Calculated properties

Pd3Tl2SeS (R3m) / DFT-LDA (remark: doubtful: it includes the strain energy of another functional's geometry) / energy of mixing from Pd3Tl2Se2 and Pd3Tl2S2 in the R-3m structure: 0.461 meV/atom